Calculated properties

tetragonal Cs₂AgPbBr₆ (space group I4/m) was studied in PBEsol, where its bulk modulus K equals 27 GPa.

Within r2SCAN, a neutral Al vacancy (V_Al) (site 1 of 8) in orthorhombic TiW₂MoAl₁₂ (space group Pmm2) (32-atom supercell, elemental reference states) is found to have an energy of formation of 0.35 eV.

A neutral Ca vacancy in CaInN (space group P4/nmm) (24-atom cell) was studied in LDA, where its DOS within ~0.4 eV of EF equals 0.289 states/eV per atom.

hexagonal ZrMn₆AlInSn₄ (space group P6̄m2) was studied in PBEsol, where its mean atomic volume equals 16.2 A^3/atom.